DFT results

We ran HSE on Ca2MgTeS2 (C2/c) and found that its bulk modulus is 53 GPa.